First-principles data

Crystal, System, Theory, Ground-state q_Bader(Si) [e], Si Bader charge variation ΔQ with respect to the perfect lattice [e]
4H-SiC, "Rh interstitial defect, 4H polytype, charge -1, atom: Si with 4 C at 1.76 to 1.89 Å, 3.8 Å from the defect", r2SCAN, 2.79, 0.06